Calculated properties

Calculations on the reaction Mo(CO)6 → Mo(CO)5* + CO at a full inhibitor layer of bis(dimethylamino)dimethylsilane (bound by SiMe2(NMe2)2 + H* → SiC4H12N* + C2H7N; 2.1 per nm²) on non-crystalline SiO2 with 4.1 surface OH groups per square nanometer (1.45 nm² cell, gas at 10 Pa) with transition-state theory on r2SCAN+rVV10 (remark: not checked against measurements; one patch of a glass that a learned potential made; the slab has a lower form; with estimated vibrations) yield a log10 of the rate constant of desorption of the gaseous product in s⁻¹ (250 °C) of 12.8 and a log10 of the reaction probability per collision (250 °C) of -14.5.